Calculated properties

formula	symmetry	system	theory	remark	result
MnP-type NiSi	Pnma	+1.5% uniaxial strain along [010]	SOGGA	-	density of states within about 0.2 eV of the Fermi energy 0.242 states/eV per atom; energy relative to the unstrained structure 0.970 meV/atom; uniaxial stress (tension positive) 1.806 GPa
BaAg₂TiF₈	#10	-	LDA	doubtful: it includes the strain energy of another functional's geometry	formation energy -2.8 eV/atom
Ba₄NaCuO₆	#12	-	GGA-PBEsol	-	Debye temperature from elastic constants 316.7 K
YGa2Ge2	P-3m1	-	GGA-PBEsol	-	cell volume per atom 21 A^3/atom
Sr₂Mg₂HfScPt₄	#21	-	PBEsol+SOC	-	density of states within about 0.4 eV of the Fermi energy 0.541 states/eV per atom
K₂Na₂MgZn₃P₄	#42	+2% [100] uniaxial strain	MACE-MPA-0 (machine-learned potential)	-	cell volume per atom 22 A^3/atom
Tl2SnZn2Te4	C2/m	-	r²SCAN	-	electron effective mass 0.23 m0
CdHgZn2S4	R3m	-	r²SCAN+D3(BJ)	-	cell volume per atom 22 A^3/atom
Ag₂SiS₃	#36	-	r²SCAN+D3(BJ)-ATM	-	electron effective mass 0.25 m0
Sn₂PbSi₅	#111	uniaxially strained by -2.25% along [001], zero transverse strain	r²SCAN	-	energy relative to the unstrained structure 4.497 meV/atom; uniaxial stress (tension positive) -2.488 GPa
Ag₇Sn	#225	(111) biaxial strain, ε = +0.5%	r²SCAN	-	lowest zone-center optical phonon frequency (negative if imaginary) 61.63 cm^-1
RbAuClF₂	#12	-	PET-MAD-S 1.6 (machine-learned potential)	doubtful: it relaxed to a cell whose proportions differ from the given one's by over 8%	formation energy -1.7 eV/atom
Sc₂PbHfO₆	#146	-	vdW-DF3-opt1	-	elastic stiffness coefficient c13 95.08 GPa; elastic stiffness coefficient c33 200.7 GPa; elastic stiffness coefficient c44 58.79 GPa; Poisson's ratio ν_H in the Hill approximation 0.318; polycrystalline longitudinal sound velocity 5.679 km/s; transverse acoustic velocity v_T in polycrystalline form 2.936 km/s
Ag3Te	Pm-3m	-	GGA-PBEsol	-	unit-cell parameter a 4.246 Å; D_calc 9.785 g/cc; avg. NN distance r_NN 3.003 Å
NaAcSbH	#187	-1% [0001] uniaxial strain	SevenNet-l3i5+D3(BJ) (machine-learned potential)	-	lowest zone-center optical phonon frequency (negative if imaginary) -36.96 cm^-1
La₂ZnGa	#25	-	r²SCAN	-	cell volume per atom 26 A^3/atom
BaGeF₆	#225	-	GGA-PBEsol	-	compression modulus 46 GPa
HgRhF₆	#148	-	PBEsol+DMFT	-	calculated VBM–CBM gap 0.9 eV
Ba₃La	#187	in the Ba₃Sr lattice	HISS	-	calculated VBM–CBM gap 0.0 eV
BaZnAsI	#166	-	rVV10	without LO-TO splitting	highest optical phonon frequency at Γ 183 cm^-1
PtGe₂	#225	-	rMS-RPBEl	-	formation energy -0.4 eV/atom
Ge₃Si₂C	#156	(11-20) biaxial strain, ε = +0.8%	GGA-PBEsol	-	cell volume per atom 18 A^3/atom
Sr₂MgSe₃	#164	-	GGA-PBEsol	-	electron effective mass 0.39 m0
HgF2	Pnma	+3% uniaxial strain along [100], other dimensions held	HSE06	-	lowest zone-center optical phonon frequency (negative if imaginary) 26.71 cm^-1